First-principles data

Task: estimate the PBEsol result for a platinum-for-nickel substitution (Pt_Ni) in nickel orthogermanate (No. 141) (1 in 8).
Answer: M_tot per cell 14 Bohr magnetons and highest spin magnetic moment among all atomic sites 1.531 Bohr magnetons